Computed values

* AgPd₂Sn in P4mm, No. 99: WC density of states within about 0.2 eV of the Fermi energy 0.507 states/eV per atom
* BaCa3S4 in Cmmm: DFT-r2SCAN low-frequency dielectric constant 12.9
* PdZn2 in Fm-3m: DFT-HSE06 E_form -0.32 eV per atom
* Pb₃Te₅Zn₂ in I4̄m2, No. 119: r²SCAN+rVV10 calculated minimum direct band gap 0.785 eV
* B₂Ba₂MgS₆ in C2/m, No. 12: DFT-r2SCAN average volume per atom 22.7 Å3/atom
* Ag₄NbPt in F4̄3m, No. 216, in the unit cell of NbPtCu₄: DFT-r2SCAN lowest optical phonon frequency at Γ (imaginary shown as negative) -73.67 cm^-1
* MgCuZnCdSe4 in I-4, at 6 GPa: DFT-HSE06 (remark: doubtful: it relaxed to a cell whose proportions differ from the given one's by over 8%) calculated band gap Eg 0.00 eV
* CaO₈SrW₂ in I4̄, No. 82: DFT-r2SCAN (remark: doubtful) effective mass of electrons 3.31 m_0
* O₄SrZn₃ in Pm3̄m, No. 221: vdW-DF-C09 average volume per atom 11.9 Å3/atom
* SnV₂ in I4/mmm, No. 139: DFT-HSE06 average volume per atom 15.4 Å3/atom
* barium aluminate in Ama2, No. 40, (001) plane strained biaxially by +2%: AM05 ΔE vs. the undeformed cell 6.530 meV atom⁻¹, average in-plane stress (tensile positive) 3.406 GPa
* Ba₂MoNZn in P4/mmm, No. 123: DFT-PBEsol bulk modulus 52 GPa
* CuGaBr4 in C2: SevenNet-0 (machine-learned potential) (remark: doubtful: it relaxed to a cell whose proportions differ from the given one's by over 8%) average volume per atom 33.1 Å3/atom
* HgBe7S5Se3 in P3m1: r²SCAN+SOC effective mass of electrons 0.91 m_0
* FeCo3Ni2 in P2/m: EAM (force field) (remark: without LO-TO splitting) highest-frequency Γ mode without LO–TO splitting 315 cm^-1
* Ca2Zn3S4Se in I-4m2: PBE0 calculated minimum direct band gap 3.824 eV
* Cu₂GaTi in F4̄3m, No. 216: SOGGA11 (remark: without LO-TO splitting) highest-frequency Γ mode without LO–TO splitting 252 cm^-1
* La₃NZn in P4/mmm, No. 123: DFT-HSE06 density of states within about 0.2 eV of the Fermi energy 0.766 states/eV per atom
* CaO₈V₂Zn₃ in R3̄m, No. 166: PET-OMat-S (machine-learned potential) bulk modulus 147 GPa
* Se₄SiTl₂Zn in I4̄2m, No. 121: SOGGA11 (remark: doubtful: it relaxed to a cell whose proportions differ from the given one's by over 8%) reciprocal of the direction-averaged inverse hole effective mass 3.702 m_0
* CaO₅Sr₄ in I4/m, No. 87: DFT-r2SCAN low-frequency dielectric constant 19.3
* Mg₅SSe₄ in Immm, No. 71, pressurized to 6 GPa: PET-OMAD-S (machine-learned potential) average volume per atom 18.2 Å3/atom
* CaIn₄La in Imm2, No. 44, -2% uniaxial strain parallel to [100]: DFT-HSE06 average volume per atom 27.8 Å3/atom
* As₂F₂O₆Zr in P3̄m1, No. 164, pressurized to 8 GPa: HSE06+D3 average volume per atom 12.0 Å3/atom